First-principles data

At the MACE-MPA-0 (machine-learned potential) level, Fe3Co4Ni5 in P4/mmm shows a c<sub>44</sub> of 119.3 GPa, a VRH Poisson's ratio of 0.305, a longitudinal wave speed c<sub>L</sub> in a polycrystal of 5.861 km s⁻¹, an aggregate shear-wave velocity V<sub>S</sub> of 3.104 km s⁻¹ and a Debye temperature from elastic constants of 461.2 K. According to PET-OMat-S (machine-learned potential), intermetallic EuNiSn<sub>3</sub> in I4mm has a c<sub>44</sub> of 10.36 GPa, a VRH Poisson's ratio of 0.366, a longitudinal wave speed c<sub>L</sub> in a polycrystal of 3.332 km s⁻¹, an aggregate shear-wave velocity V<sub>S</sub> of 1.533 km s⁻¹ and a Debye temperature from elastic constants of 177.2 K.